1. aniline adsorbed on bare tetragonal SrTiO3(001), SrO-ended, molecular adsorption, coverage 0.83 nm⁻²: r²SCAN+rVV10 (remark: the real surface's reconstruction is left out) shortest bond from adsorbate C to surface Sr 3.00 Å, shortest bond from adsorbate N to surface Sr 2.89 Å, shortest hydrogen bond (N-H···O, from the adsorbate's H to the acceptor) 1.62 Å, largest change in N-H bond length on adsorption 0.063 Å